Calculated properties

| Formula | Symmetry | Functional | Result |
|---|---|---|---|
| Zn(OH)2 | P-3m1 | r²SCAN+rVV10 | electron density-of-states effective mass 0.36 m0; effective electron mass m$_n$* in the direction of lowest mass 0.33 m0; effective electron mass m$_n$* in the direction of largest mass 0.45 m0; splitting between the lowest and next conduction bands at the conduction band minimum 4.18 eV; density of states effective mass of holes m$_{dh}$ 6.02 m0; lowest hole effective mass in any crystal direction 1.09 m0 |
| Ga$_2$Ca$_2$O$_5$ | Ima2 | r2SCAN | electron density-of-states effective mass 0.33 m0; effective electron mass m$_n$* in the direction of lowest mass 0.32 m0; effective electron mass m$_n$* in the direction of largest mass 0.36 m0; splitting between the lowest and next conduction bands at the conduction band minimum 2.53 eV; density of states effective mass of holes m$_{dh}$ 3.37 m0; lowest hole effective mass in any crystal direction 0.40 m0 |
| monoclinic ScOF | - | r2SCAN | electron density-of-states effective mass 3.49 m0; effective electron mass m$_n$* in the direction of lowest mass 2.58 m0; effective electron mass m$_n$* in the direction of largest mass 4.94 m0; splitting between the lowest and next conduction bands at the conduction band minimum 0.23 eV; density of states effective mass of holes m$_{dh}$ 8.42 m0; lowest hole effective mass in any crystal direction 0.77 m0 |
| Mg$_2$AsI | R-3m | r²SCAN+rVV10 | electron density-of-states effective mass 0.603 m0; effective electron mass m$_n$* in the direction of lowest mass 0.26 m0; effective electron mass m$_n$* in the direction of largest mass 0.29 m0; splitting between the lowest and next conduction bands at the conduction band minimum 1.74 eV; density of states effective mass of holes m$_{dh}$ 2.099 m0; lowest hole effective mass in any crystal direction 0.457 m0 |
| Ca$_3$GeSe$_4$ | Pmn2$_1$ | r²SCAN+rVV10 | electron density-of-states effective mass 0.39 m0; effective electron mass m$_n$* in the direction of lowest mass 0.18 m0; effective electron mass m$_n$* in the direction of largest mass 1.04 m0; splitting between the lowest and next conduction bands at the conduction band minimum 0.24 eV; density of states effective mass of holes m$_{dh}$ 0.25 m0; lowest hole effective mass in any crystal direction 0.22 m0 |
| SrCaTe$_2$O$_6$ | P2$_1$/c | r2SCAN | electron density-of-states effective mass 5.57 m0; effective electron mass m$_n$* in the direction of lowest mass 1.28 m0; effective electron mass m$_n$* in the direction of largest mass 7.44 m0; splitting between the lowest and next conduction bands at the conduction band minimum 0.43 eV; density of states effective mass of holes m$_{dh}$ 2.37 m0; lowest hole effective mass in any crystal direction 1.01 m0 |
| stibioclaudetite (SbAsO$_3$) | P2$_1$/c | r²SCAN+D4 | electron density-of-states effective mass 1.67 m0; minimum CB to CB+1 separation ΔE$_{min}$ around the CBM 0.08 eV; effective electron mass m$_n$* in the direction of lowest mass 0.87 m0; effective electron mass m$_n$* in the direction of largest mass 1.63 m0; splitting between the lowest and next conduction bands at the conduction band minimum 0.29 eV; density of states effective mass of holes m$_{dh}$ 6.84 m0 |
| Zr2CoIrBi2 | P-4m2 | r²SCAN+rVV10 | electron density-of-states effective mass 1.52 m0; effective electron mass m$_n$* in the direction of lowest mass 0.95 m0; effective electron mass m$_n$* in the direction of largest mass 1.79 m0; splitting between the lowest and next conduction bands at the conduction band minimum 0.78 eV; density of states effective mass of holes m$_{dh}$ 1.71 m0; lowest hole effective mass in any crystal direction 0.68 m0 |